HISS predicts that N_O near the interface of SiO2 with the polar (0001) and (000-1) faces of 4H-SiC (0.9 Å inside the amorphous SiO2 layer from interface 1, which it forms with the Si face ((0001)) of 4H-SiC, at a site with 2 bonds to Si) (remark: one site in one model; its rebonding leaves an atom further out short of a bond; the same calculation in HSE06 missed its lab check) has a transition level above valence band of 4H-SiC (+1/0) of 0.15 eV.
TASK gives C occupying one Si site near the interface between (0001)-oriented 4H-SiC and its Al2O3 overlayer (site bonded to 3 C + 1 O, 1.0 Å into 4H-SiC from interface 1 on its Si face (0001) against Al2O3) (remark: one site in one model; one charge is only metastable; includes a wider rearrangement of the stack; the same calculation in HSE06 missed its lab check) a transition level above valence band of 4H-SiC (+2/+1) of -0.98 eV, a transition level above valence band of 4H-SiC (+2/0) of -0.68 eV, a transition level above valence band of 4H-SiC (+1/0) of -0.38 eV and a transition level above valence band of 4H-SiC (0/-1) of 3.23 eV.